{"formula": "NaTlIn2Se4", "sg": "R-3m, No. 166", "xc": "r2SCAN+rVV10", "density [g/cm³]": 6.38, "energy above competing phases [meV/atom]": 6, "cohesive energy [eV/atom]": 3.28}
{"formula": "YBi3O6", "sg": "Im-3m", "xc": "r2SCAN", "formation energy [eV per atom]": -1.83}
{"formula": "Sn2TeI2", "sg": "R-3m", "case": "interstitial H", "xc": "the study of a defect (r2SCAN+rVV10, against HSE06's band edges)", "defect's formation energy in mid-gap, under the growth that favours it [eV]": 1.50}
{"formula": "Sr2MgCl6", "sg": "P-3, No. 147", "xc": "r2SCAN+rVV10", "bulk modulus [GPa]": 42}
{"formula": "NiAu26HgTl14As4P24", "sg": "Pm, No. 6", "xc": "r2SCAN", "bulk modulus [GPa]": 74}
{"formula": "Na3InGa2O6", "sg": "C2/m, No. 12", "xc": "r2SCAN+rVV10", "calculated band gap [eV]": 3.44}
{"formula": "Nb3MoTe6OF23", "sg": "P1, No. 1", "xc": "r2SCAN+rVV10", "net magnetic moment [μB per atom]": 0.00}
{"formula": "Ag2MnTeO6", "sg": "Imma, No. 74", "xc": "r2SCAN+U+rVV10", "calculated band gap [eV]": 0.66}
{"formula": "Hf3Pt", "sg": "Pm-3n", "case": "(100) surface", "xc": "r2SCAN", "surface energy [J/m²]": 2.09}
{"formula": "Ca4Ni3Cr(P2O7)4", "sg": "P1, No. 1", "xc": "r2SCAN+U", "remark": "the magnetic order is undecided", "net magnetic moment [μB per atom]": 0.05}
{"formula": "(11-21)-oriented RhSn surface", "sg": "P6/mmm, No. 191", "xc": "r2SCAN", "surface energy [J/m²]": 1.41}
{"formula": "(001)-oriented Pb2Sn7Te10 surface", "sg": "P4/mmm, No. 123", "xc": "r2SCAN+rVV10", "remark": "perhaps lowered by a distortion", "surface energy [J/m²]": 0.34}
{"formula": "Ba3Ag(PF6)8", "sg": "F222, No. 22", "xc": "r2SCAN", "bulk modulus [GPa]": 8}
{"formula": "Co2BeAl", "sg": "Fm-3m, No. 225", "xc": "PBEsol", "bulk modulus [GPa]": 201}
{"formula": "Mn3Ga2C", "sg": "P4132", "xc": "r2SCAN", "volume [Å³ per atom]": 11.8}
{"formula": "Fe3Ir", "sg": "Fm-3m, No. 225", "xc": "r2SCAN", "shear modulus [GPa]": 94, "Young's modulus [GPa]": 247}
{"formula": "tetragonal perovskite PbVO3", "xc": "HSE06", "calculated least direct gap [eV]": 3.14}
{"formula": "La7YBi7IO32", "sg": "P1, No. 1", "xc": "r2SCAN", "formation energy [eV per atom]": -2.11}
{"formula": "(010)-oriented Pb2HfO6 surface", "sg": "Pbcn, No. 60", "xc": "r2SCAN", "surface energy [J/m²]": 1.22}
{"formula": "ZnOsO4", "sg": "Cmmm, No. 65", "xc": "r2SCAN", "calculated least direct gap [eV]": 0.41}
{"formula": "Na2ZnF4", "sg": "Fd-3m, No. 227", "xc": "r2SCAN", "calculated band gap [eV]": 5.53}
{"formula": "(10-10)-oriented D019 Ni3Sn surface", "case": "ISPIN = 1", "xc": "r2SCAN", "surface energy [J/m²]": 1.47}
{"formula": "CuAgAl", "sg": "P2/m, No. 10", "xc": "r2SCAN", "volume [Å³ per atom]": 14.5}
{"formula": "KTaAs2", "sg": "P-4m2, No. 115", "xc": "r2SCAN+rVV10", "density [g/cm³]": 4.82, "energy above competing phases [meV/atom]": 453, "cohesive energy [eV/atom]": 4.02}